When AlZnAgSc (F-43m) (biaxially strained by +3% in the (001) plane, cell otherwise fixed) is calculated with DFT-r2SCAN (remark: without LO-TO splitting), the maximum zone-center phonon frequency (no LO-TO splitting) is 224 cm⁻¹. We ran DFT-HSE06 on NaMnCl3 (sodium manganese trichloride) (R-3) (biaxially strained by +3% in the (11-20) plane, cell otherwise fixed) (remark: without LO-TO splitting) and found that its maximum zone-center phonon frequency (no LO-TO splitting) is 223 cm⁻¹. We ran DFT-PBEsol on K2GeBr4 (C2/m) (+1% biaxial strain in the (001) plane) (remark: without LO-TO splitting) and found that its maximum zone-center phonon frequency (no LO-TO splitting) is 151 cm⁻¹. We ran DFT-PBEsol on CoSi2 (cobalt disilicide) (I4/mcm) (pressure: 4.5 GPa) (remark: without LO-TO splitting) and found that its maximum zone-center phonon frequency (no LO-TO splitting) is 454 cm⁻¹.